Computed values

| formula | symmetry | theory | remark | elongation of the equilibrium crystal habit | flatness of the equilibrium crystal shape | Wulff area fraction of the main facet family [%] | mean surface energy of the equilibrium morphology [J m-2] | formation energy of a 5-nanometer particle [eV atom⁻¹] | sphericity of the Wulff shape |
|---|---|---|---|---|---|---|---|---|---|
| tetragonal Cs3Ga2AlTe6 | I-4m2, tetragonal | r2SCAN+rVV10 | with most of the surface rearranged | 1.13 | 1 | 46 | 0.33 | -0.760 | 0.91 |